DFT results

Ca$_5$In$_2$Sb$_6$ in #55 by r2SCAN+rVV10 => G 24 GPa, E-modulus 61 GPa; vs expt.: shear modulus = 21.9 GPa (speed of sound)
Mg$_4$PoSe$_3$ in #164 by DFT-r2SCAN => G 39 GPa, E-modulus 96 GPa
NdSmAl$_2$O$_6$ in #155 by DFT-r2SCAN => G 125 GPa, E-modulus 313 GPa
Cs$_2$SiAs$_2$ in #132 by r2SCAN+rVV10 => G 10 GPa, E-modulus 26 GPa
tetragonal mercury beryllium telluride HgBeTe2 in I-42d by r2SCAN+rVV10 => G 23 GPa, E-modulus 61 GPa
Y$_6$O$_6$(CN$_2$)$_2$Te in #164 by DFT-r2SCAN => G 31 GPa, E-modulus 85 GPa
Hf$_5$AuB$_8$Bi in #156 by DFT-r2SCAN => G 88 GPa, E-modulus 226 GPa
Mn$_2$TiO$_6$ in #136 by r2SCAN+U => G 123 GPa, E-modulus 314 GPa
Sb$_3$O$_4$F$_7$ in #11 by r2SCAN+rVV10 => G 26 GPa, E-modulus 61 GPa
WIr$_8$Pb in #139 by DFT-r2SCAN => G 70 GPa, E-modulus 181 GPa
RbSm$_2$CuS$_4$ in #63 by r2SCAN+rVV10 => G 33 GPa, E-modulus 83 GPa
Sr$_6$Mn$_2$TiGe$_3$O$_{18}$ in #65 by DFT-r2SCAN => G 131 GPa, E-modulus 320 GPa
tetragonal samarium palladium silicide SmPd5Si in P4/mmm by DFT-r2SCAN => G 56 GPa, E-modulus 150 GPa
AcZr2N3 in Immm by DFT-r2SCAN => G 97 GPa, E-modulus 247 GPa
Al3SbI6 in Cm by r2SCAN+rVV10 => G 9 GPa, E-modulus 23 GPa
MgRh$_2$Ge$_2$ in #164 by DFT-r2SCAN => G 25 GPa, E-modulus 71 GPa
LaB3O6 in C2/c by DFT-r2SCAN => G 56 GPa, E-modulus 147 GPa
ZnAl$_2$Ge$_3$Te$_3$ in #12 by DFT-r2SCAN => G 16 GPa, E-modulus 41 GPa
monoclinic BiAl(AsO3)(BO3) in P21 by DFT-r2SCAN => G 18 GPa, E-modulus 42 GPa
KBa2AsO in Pnma by r2SCAN+rVV10 => G 20 GPa, E-modulus 52 GPa
Tl2ReO6 in P42/mnm by DFT-r2SCAN => G 43 GPa, E-modulus 116 GPa
ScZr$_5$N$_8$ in #12 by DFT-r2SCAN => G 102 GPa, E-modulus 257 GPa
Nb15TcC16 in I4mm by DFT-r2SCAN => G 172 GPa, E-modulus 430 GPa
Cs2SrTi2O6 in I4/mmm by DFT-r2SCAN => G 32 GPa, E-modulus 80 GPa